- gaseous TaOBr2⁻, singlet, anion of: dibromooxotantalum: r2SCAN-D4//ωB97X-D3(BJ) electronic energy of the triplet relative to the singlet 0.09 eV
- gaseous VCl3(SMe)⁺, singlet, cation of: trichloro(methanethiolato)vanadium: PBE0-D3(BJ)//ωB97X-D3(BJ) electronic energy of the triplet relative to the singlet 0.60 eV
- gaseous NHF⁺, singlet, cation of: fluorohydridonitrogen: B2GP-PLYP-D3(BJ)//ωB97X-D3(BJ) (remark: a ground state's spin is unsure) electronic energy of the triplet relative to the singlet 0.08 eV
- gaseous MoO(NH2)2, name: diamidooxomolybdenum: B2GP-PLYP-D3(BJ)//ωB97X-D3(BJ) (remark: a ground state's spin is unsure) electronic energy of the triplet relative to the singlet 0.09 eV
- gaseous MoCl5(SMe2)⁺, singlet, cation of: pentachloro(dimethyl sulfide)molybdenum: PBE0-D3(BJ)//ωB97X-D3(BJ) (remark: a ground state's spin is unsure) electronic energy of the triplet relative to the singlet 0.20 eV
- gaseous TaCl3(OiPr)⁻, singlet, anion of: trichloro(isopropoxo)tantalum: PBE0-D3(BJ)//ωB97X-D3(BJ) electronic energy of the triplet relative to the singlet 0.09 eV
- gaseous RhCp(PF3), name: (cyclopentadienyl)(trifluorophosphine)rhodium: PBE0-D3(BJ)//ωB97X-D3(BJ) (remark: a ground state's spin is unsure) electronic energy of the triplet relative to the singlet -0.02 eV
- gaseous ZrO, name: zirconium monoxide: r2SCAN-D4//ωB97X-D3(BJ) (remark: a ground state's spin is unsure) electronic energy of the triplet relative to the singlet -0.09 eV
- gaseous TiF(OH)2⁻, singlet, anion of: fluorodihydroxotitanium: ωB97M-V//ωB97X-D3(BJ) electronic energy of the triplet relative to the singlet 0.20 eV
- gaseous WF3⁺, singlet, cation of: tungsten trifluoride: ωB97M-V//ωB97X-D3(BJ) (remark: a ground state's spin is unsure; spin-contaminated) electronic energy of the triplet relative to the singlet 0.05 eV
- gaseous FeCpEt(CO), name: carbonyl(cyclopentadienyl)(ethyl)iron: r2SCAN-D4//ωB97X-D3(BJ) (remark: a ground state's spin is unsure) electronic energy of the triplet relative to the singlet 0.27 eV
- gaseous La(OH)2⁻, singlet, anion of: dihydroxolanthanum: B2GP-PLYP-D3(BJ)//ωB97X-D3(BJ) electronic energy of the triplet relative to the singlet 0.52 eV